Computed values

HSEsol gives TaSn in Cmmm a cell volume per atom of 22.4 Å³ per atom.
r2SCAN+SOC predicts that Cs2GeP2 in Ibam (-3.6% biaxial strain in the (100) plane) has a cell volume per atom of 33.2 Å³ per atom.